DFT results

## HfTaCN (No. 123)
GGA-PBEsol results
remark: without LO-TO splitting
highest-frequency Γ mode without LO–TO splitting: 616 cm^-1

## TaNb₂ (No. 139), cell parameters taken from TaMo₂
GGA-PBEsol results
average distance from each atom to its closest neighbor: 2.741 Å
⟨dNN⟩ (Nb site, 8-fold coordination): 2.745 Å